According to r2SCAN meta-GGA, Mo substituting for Si in 4H-carborundum (4H polytype, quasi-cubic Si site, charge q = 0, spin moment 2 μB) has a d_Mo–C (3 nearest C) of 2.03 Å, a stretching force constant between molybdenum and each of its 3 nearest carbon atoms of 12.7 eV/Å², an interatomic distance r(Mo–C) to the 4th closest C atom of 2.07 Å and a Mo–C stretching force constant for the 4th nearest C atom of 10.3 eV/Å².